At the PBE+D3(BJ) level, BrIn₂Sb (space group P6̄m2) (at 4 GPa) shows a density of states within about 0.2 eV of the Fermi level of 0.374 states/eV per atom.